| Crystal | Symmetry | Functional | Result |
|---|---|---|---|
| Ca2LaAlO | P4/mmm, no. 123 | DFT-r2SCAN | opaque-surface solar absorptance α_sol 53 %; fraction of daylight transmitted by a 10-nm-thick film 31 %; hyperbolic bandwidth 0.00 eV; average interband contribution to Im(ε) in the 800–2500 nm range 19 |
| ZrTi2InB | P4/mmm, no. 123 | DFT-r2SCAN | opaque-surface solar absorptance α_sol 50 %; fraction of daylight transmitted by a 10-nm-thick film 15 %; average interband contribution to Im(ε) in the 800–2500 nm range 17 |